crystal & symmetry & case & method & result \\
\hline
cinnabar-type HgSe & - & neutral Hg vacancy (V_Hg), Hg-rich chemical potentials & r2SCAN+rVV10 & formation energy 2.28 eV \\
Pd8Al2Sb & C2/m & - & r2SCAN & density 10.11 g/cm³; energy above competing phases 27 meV/atom; cohesive energy 4.46 eV/atom; states at Fermi level 0.37 per eV per atom \\
CuMg2InSe4 & I-42m & - & r2SCAN+rVV10 & net magnetic moment 0.00 μB per atom \\
β-Zr2N2S & - & - & the study of doping limits (r2SCAN, against HSE06's band edges) & n-type doping limit below the conduction-band bottom -1.38 eV; p-type doping limit above the valence-band top 0.10 eV \\